Simulation summary

Task: estimate the SevenNet-0 (machine-learned potential) result for Al(Ti) (site 1 of 2) in Ti2VMoC4 (R3m, No. 160) (1/8 substitution) (remark: doubtful: the cells may differ in a second way, such as a distortion that only some of them made, so their differences needn't come from the stated change).
Answer: substitutional energy 2.61 eV

Q: What does PBEsol+D3 give for Tl(Hg) in Mg2HgSe3 (Cc, No. 9) (1/6 substitution) (remark: doubtful: it includes the strain energy of another functional's geometry)?
A: The substitutional energy is 0.35 eV.

Task: estimate the r2SCAN+rVV10 result for Mg(Hf) in orthorhombic SrHfO3 (Pnma, No. 62) (1/8 substitution).
Answer: substitutional energy 8.38 eV

Q: What does rVV10 give for Te(Ge) in α-GeSe (1/16 substitution)?
A: The substitutional energy is 1.43 eV.

Q: What does DFT (PBEsol) give for Zr(Sr) in SrPdAgSi2 (I-4m2, No. 119) (1/5 substitution)?
A: The substitutional energy is 0.20 eV.

Task: estimate the DFT (PBEsol) result for I(Te) (site 2 of 2) in W2S2SeTe (P3m1, No. 156) (1/6 substitution) (remark: doubtful: it includes the strain energy of another functional's geometry).
Answer: substitutional energy 0.84 eV

Q: What does PET-OMat-S (machine-learned potential) give for Ga(In) (11-fold site) in Y2In3 (Fdd2, No. 43) (1/18 substitution)?
A: The substitutional energy is -0.14 eV.

Q: What does optB88-vdW give for Sn(Ga) (site 3 of 4) in Ga2AlAsSb2 (Pm, No. 6) (1/8 substitution) (remark: doubtful: it includes the strain energy of another functional's geometry)?
A: The substitutional energy is 0.77 eV.

Task: estimate the r2SCAN+D3(BJ)-ATM result for Si substituting for As (site 1 of 2) in Ga5N2As2Sb (R3m) (1 in 8).
Answer: substitutional energy 1.15 eV

Task: estimate the DFT (PBEsol) result for Bi substituting for S in MgZn3S4 (P-43m) (1 in 16).
Answer: substitutional energy 3.88 eV

Q: What does r2SCAN+SOC give for Ge substituting for Ga (10-fold site) in Sc3Cu2Ga3 (Cmcm) (1 in 18) (remark: doubtful: it includes the strain energy of another functional's geometry)?
A: The substitutional energy is -0.31 eV.

Q: What does hybrid DFT (HSE06) give for Cu substituting for Mg (11-fold site) in Mg9Si5 (P63/m) (1 in 18)?
A: The substitutional energy is 1.00 eV.

Q: What does SOGGA give for Sn(Pt) in Cu3Au-type Pt3In (1/24 substitution) (remark: doubtful)?
A: The substitutional energy is -0.72 eV.

Task: estimate the r2SCAN+D3(BJ) result for As(C) in YAlCO (R-3m, No. 166) (1/8 substitution) (remark: doubtful).
Answer: substitutional energy -0.57 eV

Q: What does OFR2 give for Mg(Co) in Ta2Co (I4/mcm, No. 140) (1/8 substitution) (remark: doubtful: it includes the strain energy of another functional's geometry)?
A: The substitutional energy is 3.23 eV.

Task: estimate the OFR2 result for In(Si) in CsKSiH6 (F-43m, No. 216) (1/8 substitution) (remark: doubtful: it includes the strain energy of another functional's geometry).
Answer: substitutional energy 2.95 eV

Q: What does DFT (PBEsol) give for F(O) in YCu3O4 (Pm-3n, No. 223) (1/16 substitution)?
A: The substitutional energy is -0.32 eV.

Task: estimate the r2SCAN+SOC result for Al(Ga) (site 2 of 3) in Sr2Pt3AuGa4 (C222, No. 21) (1/12 substitution) (remark: doubtful: it includes the strain energy of another functional's geometry).
Answer: substitutional energy -0.31 eV

Q: What does DFT (r2SCAN) give for Hf substituting for Mo in β-MoSi2 (P6222) (1 in 9)?
A: The substitutional energy is 0.34 eV.

Task: estimate the PET-OMAD-S (machine-learned potential) result for Ag(Cu) in MgPd9Cu2 (P4/mmm, No. 123) (1/8 substitution).
Answer: substitutional energy 0.27 eV

Task: estimate the DFT (PBEsol) result for S substituting for O (2-fold site) in NaCdVO4 (Cmcm) (1 in 16).
Answer: substitutional energy 2.38 eV

Task: estimate the BEEF-vdW result for Ti substituting for W (site 1 of 2) in W4MoC5 (P-6m2) (1 in 16) (remark: doubtful: it includes the strain energy of another functional's geometry).
Answer: substitutional energy 0.13 eV

Task: estimate the SevenNet-l3i5 (machine-learned potential) result for Y(Hf) in ScHfZr2 (P4/mmm, No. 123) (1/8 substitution).
Answer: substitutional energy 0.22 eV

Task: estimate the DFT (r2SCAN) result for Br substituting for O in La2C2N4O (C2/c) (1 in 6).
Answer: substitutional energy 5.58 eV